Simulation summary

Q: What does r2SCAN+rVV10 give for RuWNb₂O₈ in Cmmm?
A: The mean density of states in a window of roughly ±0.4 eV centred on EF is 0.291 states/eV per atom.